{"compound": "niobium monoarsenide", "space_group": "I4_1md", "system": "free-standing (100) slab, 0.69 nm thick,, 4 atomic planes, ordered array of 2.4 Cl adatoms per nm² on the upper surface, at 300 K, current flow in the [010] direction", "method": "PBEsol on rescaled r2SCAN geometries", "remark": "not checked against measurements; a slightly lower magnetic state may exist; for the clean film: a slightly lower magnetic state may exist", "ballistic conductance normalized to the clean-film value in the same crystallographic direction": 0.682}